Simulation summary

At the r2SCAN level, an O vacancy near the interface of amorphous La2O3 on amorphous HfO2 (1.2 Å into the amorphous La2O3 from interface 1, at a site bonded to 1 Hf + 3 La) (remark: one site in one model; the glass itself may hold the carrier; the same calculation in HSE06 missed its lab check) shows a defect level (+1/0) above E_V of a-La2O3 of 2.99 eV and a defect level (0/-1) above E_V of a-La2O3 of 3.60 eV.

At the HSE06 level, missing O atom with H added, near the boundary of amorphous La2O3 on amorphous SiO2 (3.1 Å into the amorphous La2O3 from interface 1) (remark: one site in one model; a metastable level; the glass itself may hold the carrier; the passivant doesn't stay bonded at the defect; includes a wider rearrangement of the stack; its depth differs with its charge; this method missed its lab check) shows a defect level (+3/+2) above E_V of a-La2O3 of 3.93 eV.